Calculated properties

RbSnH (space group P2₁/m) by r2SCAN+rVV10 -> mean atomic volume 29.7 Å3/atom
C2H8CdCl3N (space group P21/c) by r2SCAN+rVV10 -> electron density-of-states effective mass 0.94 m0, electron effective density of states (Nc) at 300 K 2.3e+19 cm⁻³, energy separation to the next conduction band 0.33 eV, valence-band hole effective mass 7.5 m0, hole DOS effective mass 7.5 m0, 300 K effective density of valence-band states NV 5.1e+20 cm⁻³